First-principles data

Within BEEF-vdW, SrCu2 (P6/mmm) is found to have a second-order elastic constant C13 of 27.53 GPa, a second-order elastic constant C33 of 49.79 GPa, a second-order elastic constant C44 of 24.54 GPa, an orientationally averaged unscreened plasma frequency of 5.014 eV, a Drude plasma frequency for light polarized in the basal plane of 5.379 eV and a c-axis unscreened plasma energy of 4.191 eV.
rhombohedral zinc silicon nitride (R3m, No. 160) was studied in rev-vdW-DF2, where its second-order elastic constant C13 equals 87.28 GPa, its second-order elastic constant C33 equals 353.6 GPa, its second-order elastic constant C44 equals 75.57 GPa, its Hill-averaged Poisson ratio equals 0.277, its isotropic aggregate VP equals 7.910 km s⁻¹ and its transverse acoustic velocity vT in polycrystalline form equals 4.392 km s⁻¹.